Calculated properties

monoclinic CaZn11Ge (No. 12)
functional: r2SCAN
first-neighbor distance r(Zn–Zn): 2.52 angstrom
first-neighbor distance r(Zn–Ge): 2.62 angstrom
first-neighbor distance r(Ca–Zn): 3.16 angstrom

AgHg2GaTe4 (I-42m)
functional: r2SCAN+rVV10
first-neighbor distance r(Ga–Te): 2.63 angstrom
first-neighbor distance r(Ag–Te): 2.78 angstrom
first-neighbor distance r(Hg–Te): 2.82 angstrom

trigonal YMg2S3 (No. 164)
functional: r2SCAN
first-neighbor distance r(Mg–S): 2.60 angstrom
first-neighbor distance r(Y–S): 2.77 angstrom

orthorhombic TeS (No. 19)
functional: r2SCAN+rVV10
first-neighbor distance r(Te–S): 2.38 angstrom

rhombohedral Na3Ag3As2 (No. 166)
functional: r2SCAN
first-neighbor distance r(Ag–As): 2.56 angstrom
first-neighbor distance r(Na–As): 2.94 angstrom

triclinic C18H10Cl2N4O4 (No. 2)
functional: r2SCAN+rVV10
first-neighbor distance r(C–H): 1.08 angstrom
first-neighbor distance r(C–N): 1.29 angstrom
first-neighbor distance r(C–O): 1.34 angstrom
first-neighbor distance r(C–C): 1.36 angstrom
first-neighbor distance r(C–Cl): 1.73 angstrom

tetragonal CaYMo2O8 (No. 82)
functional: r2SCAN+U
first-neighbor distance r(Mo–O): 1.78 angstrom
first-neighbor distance r(Y–O): 2.30 angstrom
first-neighbor distance r(Ca–O): 2.42 angstrom

orthorhombic VNiPt (No. 44)
functional: r2SCAN
first-neighbor distance r(V–Ni): 2.57 angstrom
first-neighbor distance r(Ni–Pt): 2.61 angstrom

monoclinic Pa2OF8 (No. 12)
functional: r2SCAN
first-neighbor distance r(Pa–F): 2.02 angstrom
first-neighbor distance r(Pa–O): 2.07 angstrom

monoclinic TaCoIr (No. 12)
functional: r2SCAN
first-neighbor distance r(Co–Ir): 2.58 angstrom
first-neighbor distance r(Ta–Ir): 2.62 angstrom
first-neighbor distance r(Co–Co): 2.64 angstrom

Rb2PaNp2S6 (C2/m)
functional: r2SCAN+rVV10
first-neighbor distance r(Pa–S): 2.74 angstrom
first-neighbor distance r(Np–S): 2.81 angstrom
first-neighbor distance r(Rb–S): 3.35 angstrom

full-Heusler Co2FeGa
functional: r2SCAN
first-neighbor distance r(Co–Fe): 2.46 angstrom
first-neighbor distance r(Co–Ga): 2.46 angstrom

trigonal HgNi2S3 (No. 164)
functional: r2SCAN
first-neighbor distance r(Ni–S): 2.20 angstrom
first-neighbor distance r(Hg–Ni): 2.73 angstrom

tetragonal Ti3RhPt2 (No. 123)
functional: r2SCAN
first-neighbor distance r(Ti–Rh): 2.68 angstrom
first-neighbor distance r(Ti–Pt): 2.78 angstrom

triclinic Li3NpTi2S6 (No. 2)
functional: r2SCAN
first-neighbor distance r(Ti–S): 2.47 angstrom
first-neighbor distance r(Li–S): 2.53 angstrom
first-neighbor distance r(Np–S): 2.70 angstrom

KHoBeF6 (P21/m)
functional: r2SCAN
first-neighbor distance r(Be–F): 1.53 angstrom
first-neighbor distance r(Ho–F): 2.22 angstrom
first-neighbor distance r(K–F): 2.73 angstrom

monoclinic PtCu6Au3 (No. 11)
functional: r2SCAN
first-neighbor distance r(Cu–Cu): 2.57 angstrom
first-neighbor distance r(Cu–Au): 2.58 angstrom
first-neighbor distance r(Pt–Cu): 2.58 angstrom

cubic CeAgCd2 (No. 225)
functional: r2SCAN
first-neighbor distance r(Ag–Cd): 3.12 angstrom
first-neighbor distance r(Ce–Cd): 3.12 angstrom

triclinic PbC12N4H10Br2 (No. 2)
functional: r2SCAN+rVV10
first-neighbor distance r(C–H): 1.08 angstrom
first-neighbor distance r(C–N): 1.29 angstrom
first-neighbor distance r(C–C): 1.38 angstrom
first-neighbor distance r(Pb–N): 2.67 angstrom
first-neighbor distance r(H–Br): 2.79 angstrom

NaMgRuCl6 (P-31c)
functional: r2SCAN
first-neighbor distance r(Ru–Cl): 2.38 angstrom
first-neighbor distance r(Mg–Cl): 2.50 angstrom
first-neighbor distance r(Na–Cl): 2.81 angstrom

trigonal Cd2CoBr6 (No. 162)
functional: r2SCAN+U+rVV10
first-neighbor distance r(Co–Br): 2.63 angstrom
first-neighbor distance r(Cd–Br): 2.77 angstrom

trigonal Cs3NaZn2F8 (No. 164)
functional: r2SCAN
first-neighbor distance r(Zn–F): 1.85 angstrom
first-neighbor distance r(Na–F): 2.32 angstrom
first-neighbor distance r(Cs–F): 2.82 angstrom

monoclinic Ba2RhIrGa6 (No. 12)
functional: r2SCAN
first-neighbor distance r(Rh–Ga): 2.45 angstrom
first-neighbor distance r(Ir–Ga): 2.47 angstrom
first-neighbor distance r(Ba–Ga): 3.39 angstrom

rhombohedral CaMg3Cu8 (No. 160)
functional: r2SCAN
first-neighbor distance r(Cu–Cu): 2.47 angstrom
first-neighbor distance r(Mg–Cu): 2.82 angstrom
first-neighbor distance r(Ca–Cu): 2.93 angstrom

orthorhombic Bi2CoO6 (No. 58)
functional: r2SCAN+U
first-neighbor distance r(Co–O): 1.88 angstrom
first-neighbor distance r(Bi–O): 2.14 angstrom

rhombohedral NaNpTeSe (No. 160)
functional: r2SCAN+rVV10
first-neighbor distance r(Np–Se): 2.96 angstrom
first-neighbor distance r(Na–Se): 3.09 angstrom
first-neighbor distance r(Np–Te): 3.15 angstrom

monoclinic Ca4Pd3 (No. 15)
functional: r2SCAN
first-neighbor distance r(Pd–Pd): 2.86 angstrom
first-neighbor distance r(Ca–Pd): 2.88 angstrom

SnTe3 (P4/nmm)
functional: r2SCAN+rVV10
first-neighbor distance r(Sn–Te): 3.05 angstrom
first-neighbor distance r(Te–Te): 3.12 angstrom

tetragonal Mg8Ag (No. 139)
functional: r2SCAN
first-neighbor distance r(Mg–Ag): 2.99 angstrom
first-neighbor distance r(Mg–Mg): 3.05 angstrom

trigonal Nb4W3Mo2 (No. 164)
functional: r2SCAN
first-neighbor distance r(W–Mo): 2.70 angstrom
first-neighbor distance r(Nb–Mo): 2.76 angstrom
first-neighbor distance r(Nb–W): 2.78 angstrom

Sr2Ca3Ga2 (C2/m)
functional: r2SCAN
first-neighbor distance r(Ca–Ga): 3.15 angstrom
first-neighbor distance r(Sr–Ga): 3.25 angstrom

C14H12BrClOS (P1)
functional: r2SCAN+rVV10
first-neighbor distance r(C–H): 1.08 angstrom
first-neighbor distance r(C–C): 1.38 angstrom
first-neighbor distance r(O–S): 1.49 angstrom
first-neighbor distance r(C–Cl): 1.74 angstrom
first-neighbor distance r(C–Br): 1.95 angstrom